Formula & Space group & Case & Method & Remark & Result \\
\hline
amorphous In-Ga-Zn oxide (In:Ga:Zn = 2:1:3) & - & Zn atom (bonded to 4 O; 3.92 Å from the defect) at interstitial H (charge +1; as a hydroxyl; nearest metals In at 2.5 Å, In at 2.6 Å, Ga at 2.6 Å, Zn at 2.7 Å and In at 2.7 Å) & DFT (r2SCAN) & not checked against measurements; a learned potential made the glass; without the cell's charged background, about 0.2 eV higher per unit of positive charge; with the core hole its sign may differ & initial-state Zn 1s binding-energy shift (relative to its element's mean in the defect-free film) -0.08 eV; initial-state Zn 1s binding-energy shift (relative to the same atom without the defect) 0.12 eV \\
ZnO (P63mc) with P on 1.39% of the Zn sites (5.9×10²⁰ cm⁻³) & - & periodic array of neutral dopants, at the undoped r2SCAN lattice, site symmetry 3m, no spin-orbit coupling & LAK on r²SCAN geometries & not checked against measurements & calculated band gap of the undoped host 1.463 eV \\
the aqueous cleavage of the Al-O bond of Al(OH)2(H2O)-OAl(OH)2(H2O) (a cluster model of Al2O3) by H2O2 (keeping its O-O bond) & - & 3 further explicit waters, etchant at 1 mol/L, a path on which the metal first binds the new group & ωB97M-V/C-PCM//B3LYP-D4 & this method missed its lab check; the metal has fewer neighbors than in many solids, so may react far more easily than its film; the metal may hold too few waters; ωB97M-V's barriers on metals are below measured ones; forms with a further bridge, which can be much lower, were left out & Gibbs energy barrier at 25 °C (largest rise from the reactants or any minimum reached first) 53.3 kJ/mol; log10 of the Eyring rate per bond in s⁻¹ (25 °C, 1 mol/L of etchant) 3.4 \\
polar orthorhombic hafnium oxide & Pca2$_{1}$ & (Y$_{Hf}$ + Y$_{Hf}$) complex, charge -1, spin 1/2, about C1 symmetry, nucleus: Y with 7 O at 2.19 to 2.33 Å, part of the defect, 3.86 Å from the atom with the most spin & r²SCAN on HSE06 geometries & this charge is never the stable one; the electron may be partly the host's own; the isotropic part lacks core polarization & isotropic ⁸⁹Y hyperfine coupling a 0.72 MHz; axial ⁸⁹Y hyperfine coupling b (A∥ = a + 2b) -0.03 MHz \\
the reaction Rh(CH2CHCHCH2)(Cp)* → Rh(Cp)* + CH2CHCHCH2* on Rh(111) precovered with 5.7 NH per nm² & - & 1.57 nm² cell & optB88-vdW//rev-vdW-DF2 & the same calculation in rev-vdW-DF2 missed its lab check on clean surfaces' barriers; an adsorbate's ring lies on the surface, and has nearly left its metal; an adsorbed state may be short-lived; the barrier may be too high, as the path starts above the reactants' lowest state; the saddle has no imaginary mode on a rigid slab; DFT didn't follow the whole path & activation barrier from the adsorbed reactant 0.83 eV \\
zirconium nitride & Fm-3m & constant hydrostatic P = 4 GPa, tension ∥ [100], other σ$_{ij}$ relaxed, σ and ε referenced to the state under P alone & DFT (PBEsol) & - & true tensile stress (at 1% tensile strain) 5.38 GPa; true tensile stress (at 2.5% tensile strain) 12.5 GPa; true tensile stress (at 5% tensile strain) 22.0 GPa; true tensile stress (at 7.5% tensile strain) 28.9 GPa \\
aqueous cleavage of the Ti-N bond of Ti(NH2)3-NHTi(NH2)3 (a cluster model of a nitrogen-rich nitride of Ti) by HO2⁻ (keeping its O-O bond) & - & 1 M etchant, 3 more waters treated explicitly, bond from the metal to the incoming group forms first & ωB97M-V/SMD//B3LYP-D4 & this method missed its lab check; the change with temperature is unreliable; the metal has fewer neighbors than in many solids, so may react far more easily than its film; the metal may hold too few waters; ωB97M-V's barriers on metals are below measured ones; forms with a further bridge, which can be much lower, were left out & Gibbs energy barrier at 80 °C (largest rise from the reactants or any minimum reached first) 46.2 kJ/mol; log10 of the Eyring rate per bond in s⁻¹ (80 °C, 1 mol/L of etchant) 6.0 \\
interstitial O near the interfaces of the HfO$_{2}$/SiO$_{2}$ stack on Si(110) & - & 0.9 Å into the amorphous SiO2 from interface 3, the second interface of SiO2 with HfO2, bonded to 1 Hf + 1 O + 1 Si at charge 0, bonded to 1 Hf + 1 Si at charge -2 & hybrid DFT (HSE06) & one site in one model; shallow levels aren't counted; includes a wider rearrangement of the stack & stable charge across the gap of Si -2 e \\
alpha-Al2O3 & R-3c & C on Al's site next to Y on Al's site, in its lowest form at each charge & DD-r²SCAN & not checked against measurements & lowest principal value of the elastic dipole (positive if it expands the crystal) (charge -1, Fermi level at the valence band top) 20.9 eV; middle principal value of the elastic dipole (positive if it expands the crystal) (charge -1, Fermi level at the valence band top) 24.8 eV; highest principal value of the elastic dipole (positive if it expands the crystal) (charge -1, Fermi level at the valence band top) 32.6 eV \\
pristine Ru(0001) slab & - & band of the C-O stretch of CO bonded to W (the lower in wavenumber of 2 such; 2 modes per cell) at the reacting site before the step W(CO)5* → W(CO)4* + CO* (earlier: W(CO)6 dissociates at its bond to CO), supercell cross-section 1.0 nm² & rev-vdW-DF2 & - & mean length of the stretching bonds 1.154 Å \\
BF$_{3}$ on bare wurtzite-structured ZnO(10-10) & - & not dissociated, surface concentration 0.75E14 cm-2 & HSE06-D3//r²SCAN+rVV10 & not checked against measurements & adsorption energy (negative if bound) -1.85 eV \\
titanium nitride & Fm-3m & ordered substitutional alloy with Nb occupying 1/8 of the Ti sites, neutral Ti7NbN8 cell of symmetry Fm-3m, in tension along [100], other stresses relaxed & DFT (r2SCAN) & - & transverse strain (perpendicular to the load and to [010], at 13.6% tensile strain) -1.9 %; transverse strain (perpendicular to the load and to [010], at 15% tensile strain) -2.2 %; transverse strain (perpendicular to the load and to [010], at 17.5% tensile strain) -2.5 % \\
zinc-blende SiGe & - & (Ga$_{Si}$ + Ga$_{Si}$) complex, an ordered alloy, charge -1, spin 1/2, about C2v symmetry, nucleus: Ge with 2 Si at 2.37 Å and 2 Ga at 2.44 Å, with the most spin & PBEsol on HSE06 geometries & the cell is far too small for this state & net spin on the atom (in its Voronoi cell) 0.069 electrons \\
CuInP$_{2}$S$_{6}$-type monolayer of AgAlP$_{2}$S$_{6}$ & - & polar-start relaxation, P pointing up & r²SCAN+rVV10 & not checked against measurements; it has no polar well & thickness between its outer atomic planes 3.24 Å; electrostatic potential step (vacuum above minus below) 0.002 V \\
the reaction MoCp(CO)2(NO)* → Mo(cyclo[CCHCHCHCH])(CO)2(NO)* + H* on Mo(110) precovered with 9.1 NH per nm² & - & 1.75 nm² cell & RPBE//rev-vdW-DF2 & the layer has a lower arrangement that the search missed; the barrier may be too high, as the path starts above the reactants' lowest state & activation barrier from the adsorbed reactant 2.39 eV; energy of the transition state relative to the gas-phase reactant 0.22 eV; energy of the transition state less that on the clean surface, both relative to the gas 1.41 eV \\
amorphous 10:1:1 indium-gallium-zinc oxide & - & In atom (bonded to 6 O; 3.89 Å from the defect) at an O vacancy holding one H (charge +1; as H on metal; the missing O was bonded to 2 In and 1 Ga; nearest metals Ga at 2.0 Å, In at 2.3 Å, In at 2.7 Å, Zn at 3.7 Å and Ga at 3.8 Å) & LAK on r²SCAN geometries & such values missed their lab check, which had only other elements; a learned potential made the glass & quadrupole coupling C_Q of ¹¹⁵In 100 MHz \\